With HSE06-D3(BJ)//r²SCAN+rVV10, we obtain for the etch step (*O)SiF3 + HCl(g) → *OH + SiClF3(g) (HCl breaking the last Si-O back bond; once the site has reacted with 1 HF) on (0001)-oriented α-quartz (SiO2) with surface fluorine at an areal density of 9.7 atoms/nm² (1.44 nm² cell) (remark: one edge is a state of the slab's back) a lowest unoccupied orbital energy ε_LUMO of the slab relative to E_vac (post-step, any volatile product removed) of -2.45 eV.
With r²SCAN+rVV10, we obtain for the etch step (*Si)SiHCl2 + HF(g) → *SiH + SiHCl2F(g) (HF breaking the last Si-Si back bond) on hydrogen-terminated silicon (111) with one Si-H bond per top-layer atom (1.15 nm² cell) (remark: its k-points omit Γ, so the gap may be too wide) a lowest unoccupied orbital energy ε_LUMO of the slab relative to E_vac (post-step, any volatile product removed) of -3.62 eV.